DFT results

ScGeBiTe4 (R3m) was studied in HSE06, where its calculated band gap equals 1.06 eV.
Experiment gives bulk SnO2 (tetragonal, P42/mnm) a band gap of 3.6 eV. Within HSE06@PBE, a (001) slab of rutile SnO$_2$ (P4$_2$/mnm, #136) (6.4 Å thick film) is found to have a calculated band gap of 2.49 eV.
Cd substituting for In in Y2InN3 (I4/mmm) (1 in 5) was studied in MACE-MPA-0 (machine-learned potential), where its substitution energy equals 0.65 eV.
Within PET-OMat-S (machine-learned potential), AlIn$_3$Sb$_2$Bi$_2$ (Fmm2, #42) (remark: doubtful: it includes the strain energy of another functional's geometry) is found to have an energy of formation of 0.07 eV/atom.
VTaC$_2$ (P4/mmm, #123) was studied in PBE, where its density of states within about 0.2 eV of the Fermi level equals 0.508 states/eV per atom, its mean Fermi velocity equals 5.149 10⁵ m/s, its shear modulus (Hill average) equals 215.0 GPa, its Young's modulus (Hill average) equals 523.2 GPa, its elastic constant C11 equals 588.9 GPa and its elastic constant C12 equals 219.6 GPa.
Ta$_2$TiVO$_8$ (Cm, #8) was studied in PBE (remark: doubtful: it includes the strain energy of another functional's geometry), where its energy of formation equals -2.76 eV/atom.
Within MACE-MPA-0 (machine-learned potential), CrFeSeTe (P3m1) is found to have an energy of formation of -0.05 eV/atom.
An isolated sheet of PbO (Pmn2$_1$, #31) (4L) was studied in HSE06@PBE, where its electron affinity equals 2.71 eV.